First-principles data

Compound & Space group & Case & Functional & Mean outward NN displacement Δr around the defect [Å] & Displacement d_max of the most displaced host atom [Å] \\
\hline
cubic ordered FrCl0.25Br0.75 & Pm-3m & neutral francium vacancy (VFr) (next to 6 Br), 32-atom supercell & DFT-r2SCAN & 0.139 & 0.139 \\